First-principles data

SrCu(OH)4·H2O (P2/c)
functional: DFT-r2SCAN
average phonon frequency of the Sr atoms: 132 cm⁻¹
average phonon frequency of the Cu atoms: 209 cm⁻¹
average phonon frequency of the O atoms: 379 cm⁻¹
average phonon frequency of the H atoms: 1666 cm⁻¹

Ba4SnSb4 (P4_2/nmc)
functional: r2SCAN+rVV10
average phonon frequency of the Ba atoms: 74 cm⁻¹
average phonon frequency of the Sn atoms: 129 cm⁻¹
average phonon frequency of the Sb atoms: 88 cm⁻¹

Mg4SnGe (R-3m)
functional: DFT-r2SCAN
⟨ω_ph⟩: 180 cm⁻¹
θ_D (from mean phonon frequency): 345 K
width of the largest phonon bandgap: 0 cm⁻¹
zero-point vibrational energy: 33.4 meV/atom
c_V(298 K): 0.484 J g⁻¹ K⁻¹

YTiO3 (Cc)
functional: r2SCAN+U
average phonon frequency of the Y atoms: 193 cm⁻¹
average phonon frequency of the Ti atoms: 283 cm⁻¹
average phonon frequency of the O atoms: 419 cm⁻¹